First-principles data

| compound | space group | case | method | remark | result |
|---|---|---|---|---|---|
| L12 PdCu₃ | - | substitutional Ru impurity at the Cu site, 1 of 24 replaced | DFT (PBEsol) | doubtful | net spin magnetic moment per cell 0.796 Bohr magnetons |
| trigonal In₃Ga₃P₂As₄ | P3m1 | neutral In-site vacancy (next to 1 As and 3 P), 48-site supercell | r2SCAN+D3(BJ)-ATM | doubtful: the moment doesn't fit the electron count, so bands are partly filled on this k-mesh | net spin magnetic moment per cell 1.22 Bohr magnetons; maximum spin magnetic moment on a single atom 0.375 Bohr magnetons |
| rhombohedral Ca₃Co₂O₆ | R3̄c | substitutional Mn impurity at the Co site (site 1 of 2), 1 of 8 replaced | r2SCAN meta-GGA | - | net spin magnetic moment per cell 14 Bohr magnetons; maximum spin magnetic moment on a single atom 2.819 Bohr magnetons |
| Ba2BiTaO6 | R-3 | La substituting for Ta, 1 in 4 | HSE06 hybrid DFT | doubtful | net spin magnetic moment per cell 2 Bohr magnetons |
| tetragonal MgCdZn₆S₈ | P4̄2m | substitutional Bi impurity at the Zn site (site 1 of 3), 1 of 12 replaced | mTASK | - | net spin magnetic moment per cell 0.998 Bohr magnetons; maximum spin magnetic moment on a single atom 0.388 Bohr magnetons |
| phenacite-type Ge₃N₄ | - | substitutional Fe impurity at the Ge site, 1 of 18 replaced | DFT (PBEsol) | - | net spin magnetic moment per cell 4 Bohr magnetons; maximum spin magnetic moment on a single atom 2.749 Bohr magnetons |
| zinc-blende CdTe | F-43m | Nb substituting for Cd, 12.5% Nb | MS0 | - | net spin magnetic moment per cell 2.926 Bohr magnetons; maximum spin magnetic moment on a single atom 1.802 Bohr magnetons |
| trigonal ordered Sn₀.₃₁₂₅Ge₀.₄₃₇₅Si₀.₂₅ | P3m1 | substitutional In impurity at the Sn site (next to 4 Ge), 1 of 15 replaced | DFT-LDA | doubtful | net spin magnetic moment per cell 0.370 Bohr magnetons; maximum spin magnetic moment on a single atom 0.041 Bohr magnetons |